Simulation summary

crystal  space group  functional  result
La2Au4Ga3Sb  P-4m2  r2SCAN meta-GGA  Sb quadrupolar coupling constant C_Q (absolute value) 141 MHz; highest ν_NQR(Sb) 42.3 MHz
ZrCu2Al5  I4/mmm  r2SCAN meta-GGA  Cu quadrupolar coupling constant C_Q (absolute value) 4.09 MHz; highest ν_NQR(Cu) 2.04 MHz
MnPd4Zn  C2/m  r2SCAN meta-GGA  Zn quadrupolar coupling constant C_Q (absolute value) 2.84 MHz; highest ν_NQR(Zn) 0.755 MHz
InGaUCl6  P-31c  r2SCAN+U  Ga quadrupolar coupling constant C_Q (absolute value) 3.13 MHz; highest ν_NQR(Ga) 1.56 MHz; principal EFG component V_zz at the Cl site -4.05 ×10²¹ V/m²; electric field gradient asymmetry η at the chlorine nucleus 0.71; Cl quadrupolar coupling constant C_Q (absolute value) 8.01 MHz; highest ν_NQR(Cl) 4.33 MHz
ordered CaMg0.5Zn4.5  R-3m  r2SCAN meta-GGA  Mg quadrupolar coupling constant C_Q (absolute value) 0.815 MHz; highest ν_NQR(Mg) 0.245 MHz
MgPdPt  Pnma  r2SCAN meta-GGA  Pd quadrupolar coupling constant C_Q (absolute value) 56.4 MHz; highest ν_NQR(Pd) 15.7 MHz
BaCaF4  I41/amd  r2SCAN meta-GGA  Ca quadrupolar coupling constant C_Q (absolute value) 0.424 MHz; highest ν_NQR(Ca) 0.091 MHz; principal EFG component V_zz at the F site 1.70 ×10²¹ V/m²; electric field gradient asymmetry η at the fluorine nucleus 0.28
SrCaCuSi3  Fmmm  r2SCAN meta-GGA  Ca quadrupolar coupling constant C_Q (absolute value) 0.349 MHz; highest ν_NQR(Ca) 0.074 MHz; principal EFG component V_zz at the Cu site 5.70 ×10²¹ V/m²; electric field gradient asymmetry η at the copper nucleus 0.01; Cu quadrupolar coupling constant C_Q (absolute value) 30.3 MHz; highest ν_NQR(Cu) 15.2 MHz
CsHg2TiI8  P-1  r2SCAN+U+rVV10  Ti quadrupolar coupling constant C_Q (absolute value) 22.5 MHz; highest ν_NQR(Ti) 4.82 MHz
ScNi2Ir  P4/mmm  r2SCAN meta-GGA  Ni quadrupolar coupling constant C_Q (absolute value) 8.54 MHz; highest ν_NQR(Ni) 4.89 MHz
K3CaMn2Cl9  P-3m1  r2SCAN+U+rVV10  Mn quadrupolar coupling constant C_Q (absolute value) 1.01 MHz; highest ν_NQR(Mn) 0.303 MHz
LiMgGaF6  P42nm  r2SCAN meta-GGA  Mg quadrupolar coupling constant C_Q (absolute value) 2.57 MHz; highest ν_NQR(Mg) 0.759 MHz; principal EFG component V_zz at the Ga site -1.64 ×10²¹ V/m²; electric field gradient asymmetry η at the gallium nucleus 0.92; Ga quadrupolar coupling constant C_Q (absolute value) 6.80 MHz; highest ν_NQR(Ga) 3.85 MHz
CaMgSi  Pnma  r2SCAN meta-GGA  Mg quadrupolar coupling constant C_Q (absolute value) 2.45 MHz; highest ν_NQR(Mg) 0.719 MHz; principal EFG component V_zz at the Si site 1.89 ×10²¹ V/m²; electric field gradient asymmetry η at the silicon nucleus 0.19
Sr2Ag3InAl4  P-4m2  r2SCAN meta-GGA  In quadrupolar coupling constant C_Q (absolute value) 126 MHz; highest ν_NQR(In) 21.1 MHz
Ni2PdGa3  P4/mmm  r2SCAN meta-GGA  Pd quadrupolar coupling constant C_Q (absolute value) 55.6 MHz; highest ν_NQR(Pd) 16.7 MHz
Ni2RuPtAl4  R-3m  r2SCAN meta-GGA  Ru quadrupolar coupling constant C_Q (absolute value) 48.5 MHz; highest ν_NQR(Ru) 14.6 MHz
BiPdSbO6  P312  r2SCAN meta-GGA  Sb quadrupolar coupling constant C_Q (absolute value) 77.0 MHz; highest ν_NQR(Sb) 23.1 MHz; principal EFG component V_zz at the O site -12.7 ×10²¹ V/m²; electric field gradient asymmetry η at the oxygen nucleus 0.39; O quadrupolar coupling constant C_Q (absolute value) 7.86 MHz; highest ν_NQR(O) 2.29 MHz
ScMgPd2  P4/mmm  r2SCAN meta-GGA  Mg quadrupolar coupling constant C_Q (absolute value) 0.451 MHz; highest ν_NQR(Mg) 0.135 MHz; principal EFG component V_zz at the Pd site -2.07 ×10²¹ V/m²; electric field gradient asymmetry η at the palladium nucleus 0.00; Pd quadrupolar coupling constant C_Q (absolute value) 33.0 MHz; highest ν_NQR(Pd) 9.91 MHz
Rb2KMn3Br9  R-3m  r2SCAN+U+rVV10  K quadrupolar coupling constant C_Q (absolute value) 0.505 MHz; highest ν_NQR(K) 0.253 MHz
LaZnAsO  R-3m  r2SCAN meta-GGA  Zn quadrupolar coupling constant C_Q (absolute value) 6.72 MHz; highest ν_NQR(Zn) 2.02 MHz; principal EFG component V_zz at the As site -0.22 ×10²¹ V/m²; electric field gradient asymmetry η at the arsenic nucleus 0.00; As quadrupolar coupling constant C_Q (absolute value) 1.67 MHz; highest ν_NQR(As) 0.834 MHz
Ba4LaS5  I4/m  r2SCAN+rVV10  La quadrupolar coupling constant C_Q (absolute value) 48.4 MHz; highest ν_NQR(La) 10.4 MHz
La3NiN  Pnma  r2SCAN meta-GGA  N quadrupolar coupling constant C_Q (absolute value) 0.273 MHz; highest ν_NQR(N) 0.250 MHz
BaAl2GeO6  C2/c  r2SCAN meta-GGA  Al quadrupolar coupling constant C_Q (absolute value) 6.71 MHz; highest ν_NQR(Al) 1.83 MHz; principal EFG component V_zz at the Ge site -5.96 ×10²¹ V/m²; electric field gradient asymmetry η at the germanium nucleus 0.52; Ge quadrupolar coupling constant C_Q (absolute value) 28.2 MHz; highest ν_NQR(Ge) 4.60 MHz
Ca2In6Ga  Cmmm  r2SCAN meta-GGA  Ga quadrupolar coupling constant C_Q (absolute value) 1.88 MHz; highest ν_NQR(Ga) 0.967 MHz
CaTa2F11  Ibam  r2SCAN meta-GGA  Ta quadrupolar coupling constant C_Q (absolute value) 1531 MHz; highest ν_NQR(Ta) 316 MHz
Zr3MnRu2  P4/mmm  r2SCAN meta-GGA  Ru quadrupolar coupling constant C_Q (absolute value) 6.28 MHz; highest ν_NQR(Ru) 1.88 MHz
Ca2MnTa2O8  C2/c  r2SCAN+U  Mn quadrupolar coupling constant C_Q (absolute value) 34.7 MHz; highest ν_NQR(Mn) 10.3 MHz; principal EFG component V_zz at the Ta site 5.09 ×10²¹ V/m²; electric field gradient asymmetry η at the tantalum nucleus 0.13; Ta quadrupolar coupling constant C_Q (absolute value) 390 MHz; highest ν_NQR(Ta) 83.5 MHz
Pd2CuAu6  C2/m  r2SCAN meta-GGA  Cu quadrupolar coupling constant C_Q (absolute value) 2.64 MHz; highest ν_NQR(Cu) 1.33 MHz